Computed values

Task: estimate the r²SCAN result for Ga$_5$RuSc (P4/mmm).
Answer: worst-axis ρ$_{0λ}$ 17.3 ×10⁻¹⁶ Ω m²

Task: estimate the r²SCAN result for Sn$_5$Sr (Immm).
Answer: worst-axis ρ$_{0λ}$ 29.4 ×10⁻¹⁶ Ω m²